Simulation summary

Crystal; Space group; Case; Functional; Remark; Relative decrease in lattice thermal conductivity κL at 300 K [%]; 1/κ_defective − 1/κ_pristine at 300 K [m K/kW]
C; Fd-3m, #227; H on a lattice site, charge +1, H relaxed off the site, no free-carrier scattering, 1e20 defects/cm³; r²SCAN + T-matrix and Boltzmann transport; this method missed its lab check on dopants that give free carriers; 72; 1.1